DFT results

- C12H20N2NiO12 in P-1: r2SCAN+U+rVV10 magnitude of CQ(Ni) 10.2 MHz, highest pure quadrupole resonance frequency of nickel 5.31 MHz
- Mn₂Pd₂Au₃ in C2/m: r2SCAN magnitude of CQ(Pd) 42.1 MHz, highest pure quadrupole resonance frequency of palladium 11.7 MHz
- ZnGeAsP in I2₁2₁2₁: r2SCAN magnitude of CQ(Ge) 2.85 MHz, highest pure quadrupole resonance frequency of germanium 0.461 MHz, As-site Vzz -18.4 ×10²¹ V/m², EFG asymmetry parameter η at the As site 0.72, magnitude of CQ(As) 139 MHz, highest pure quadrupole resonance frequency of arsenic 75.1 MHz
- SrRuPdGe₂ in I4̄m2: r2SCAN magnitude of CQ(Ru) 34.7 MHz, highest pure quadrupole resonance frequency of ruthenium 10.4 MHz, Pd-site Vzz 2.96 ×10²¹ V/m², EFG asymmetry parameter η at the Pd site 0.00, magnitude of CQ(Pd) 47.2 MHz, highest pure quadrupole resonance frequency of palladium 14.2 MHz